DFT results

Formula & Space group & Case & Functional & Result \\
\hline
CaCo4Cu3O12 & Im-3 & - & PBEsol & density of states within about 0.4 eV of the Fermi level 0.667 states/eV per atom; spin polarisation near the Fermi level -19.28 %; largest spin moment on one atom 0.336 μB \\
Y$_{2}$ScGa$_{9}$ & P4/mmm & v$_{Y}^{0}$, 48 atoms per supercell & HISS & density of states within about 0.4 eV of the Fermi level 0.319 states/eV per atom \\
Zr$_{5}$N$_{2}$ & P$\bar{1}$ & v$_{Zr}^{0}$ (site 1 of 3), 28 atoms per supercell & HISS & density of states within about 0.4 eV of the Fermi level 0.510 states/eV per atom \\
Sr$_{3}$Pt$_{7}$Zn$_{2}$ & C2/m & Ni$_{Zn}$, 1/6 substitution & HSE06 & density of states within about 0.4 eV of the Fermi level 0.389 states/eV per atom \\
TaMoN & P4/nmm & Zr$_{Ta}$, 1/8 substitution & r²SCAN & density of states within about 0.4 eV of the Fermi level 0.257 states/eV per atom \\
Ti4Nb4Rh & I4/mmm & Ta substituting for Nb, 1 in 12 & SOGGA & density of states within about 0.4 eV of the Fermi level 1.361 states/eV per atom \\
IrNi2Ge & P4/mmm & - & r2SCAN+SOC & density of states within about 0.4 eV of the Fermi level 0.775 states/eV per atom \\
Nb14WRh & Cmmm & neutral W-on-Nb antisite (site 4 of 6), 32-atom cell & BEEF-vdW & density of states within about 0.4 eV of the Fermi level 1.068 states/eV per atom \\
V$_{3}$Cu$_{2}$ & I4/mmm & Ni$_{Cu}$, 1/10 substitution & HISS & density of states within about 0.4 eV of the Fermi level 0.490 states/eV per atom \\
La$_{3}$Rh$_{18}$Ga$_{2}$Si$_{10}$ & C2 & near configuration & PBEsol & density of states within about 0.4 eV of the Fermi level 0.386 states/eV per atom; interaction energy of the pair (negative for attraction) 0.006 eV \\
Ti$_{5}$V$_{3}$Al$_{2}$N$_{6}$ & P3m1 & Bi$_{Ti}$ (site 2 of 5), doped with 5% bismuth & PBEsol & density of states within about 0.4 eV of the Fermi level 0.521 states/eV per atom \\
AgCuGa$_{4}$ & P4/mmm & Pb$_{Ag}$, 1/4 substitution & PBEsol & density of states within about 0.4 eV of the Fermi level 0.298 states/eV per atom \\
Mg$_{3}$Zn$_{2}$ & C2/m & Al$_{Zn}$, 1/12 substitution & HSE06 & density of states within about 0.4 eV of the Fermi level 0.275 states/eV per atom \\
Fe3PtPdNi11 & Pmm2 & - & PBEsol & density of states within about 0.4 eV of the Fermi level 1.037 states/eV per atom; spin polarisation near the Fermi level -54.15 %; largest spin moment on one atom 2.946 μB \\
La$_{2}$Ag$_{3}$CuAl$_{4}$ & P$\bar{4}$m2 & - & MS-B86bl & density of states within about 0.4 eV of the Fermi level 0.626 states/eV per atom \\
SrAg$_{4}$Ge$_{2}$ & P2/m & O$_{i}^{0}$, 28 atoms per supercell & OFR2 & density of states within about 0.4 eV of the Fermi level 0.337 states/eV per atom \\